ZrSc4N5 (Immm, no. 71)
functional: linear response in r²SCAN
e-ph coupling parameter λ from the r²SCAN meta-GGA: 0.29

Sc4O (Cmm2, no. 35)
functional: r2SCAN
maximum local moment m_max: 0.39 μ_B
saturation magnetic polarisation J_s: 0.00 T
magnitude of the spin polarization at the Fermi level: 0.00 %
energy advantage of parallel spin alignment over the best alternative arrangement: -5 meV per magnetic atom

GaZr4C2 (P6_3/mmc, no. 194), spin-orbit: if heavy
functional: r2SCAN
r2SCAN resistivity of a square wire of width 8 nm at 300 K, including any spin-orbit correction: 45.9 uOhm cm

zinc(II) sulfate (ZnSO4) (Pnma, no. 62)
functional: r2SCAN
bulk modulus K: 80 GPa

SnSmLi (P6_3mc, no. 186)
functional: r2SCAN
ΔE_f: -0.77 eV per atom

Al4ZnAs4Se (R3m, no. 160)
functional: r2SCAN
κ_L along the highest-κ direction at 300 K (r2SCAN, BTE): 27.74 W/m-K

Al15Rh7Ti8 (Imm2, no. 44)
functional: r²SCAN, from the optical spectrum
ω_p,intra: 1.37 eV

Nb4RbO5F (P4/mmm, no. 123)
functional: r2SCAN
RMS Fermi velocity v_F,rms: 4.38 10⁵ m/s